Crystal & System & Method & Remark & Result \\
\hline
Si(001) 2x1 (rest of the surface covered with Cl) & reaction SiCl4(g) → SiCl3* + Cl* (dissociative adsorption) at the two atoms of one dimer (bare Si and bare Si), in-plane supercell area of 2.36 nm² & transition-state theory on HSE06-D3(BJ)//r²SCAN+rVV10 & r2SCAN+rVV10 missed its lab check on barriers & log10 k for the surface reaction of the adsorbed reactant (k in s⁻¹, 800 °C) 9.6; log10 k for the surface reaction of the adsorbed reactant (k in s⁻¹, 1000 °C) 9.9 \\
OH-covered amorphous SiO₂ (4.1 nm⁻²) & etch step (*O)3Si(OH) + HF(g) + NH3(g) → (*O)3SiF + H2O(g) + NH3(g) (HF replacing OH, with NH3 as the proton's relay), 1.45 nm² cell, Si site starting with 1.60, 1.63, 1.64 and 1.64 Å bonds to O & transition-state theory on r²SCAN+rVV10 & this method missed its lab check on barriers; a higher saddle may lie on the way; one patch of a glass that a learned potential made; one site of one small amorphous model; the products lie above the transition state; the surface is metastable, as it has a lower form & log10 k (k in s⁻¹) at 25 °C, starting from the adsorbed state -2.6; log10 k (k in s⁻¹) at 250 °C, starting from the adsorbed state 3.9; log10 k (k in s⁻¹) at 600 °C, starting from the adsorbed state 7.4 \\
hydrogen-covered Si₀.₅Ge₀.₅ (001) surface with 2×1 periodicity, apart from the reaction site & reaction Si2H6(g) → SiH3* + SiH3* (dissociative adsorption) at the two atoms of one dimer (bare Si and bare Si), A = 2.46 nm² per surface cell & transition-state theory on ωB97M-V//r²SCAN+rVV10 & r2SCAN+rVV10 missed its lab check on barriers; one random arrangement of the alloy & log10 k (s⁻¹) for barrier crossing from the adsorbed state, 800 °C 9.8; log10 k (s⁻¹) for barrier crossing from the adsorbed state, 1000 °C 10.2 \\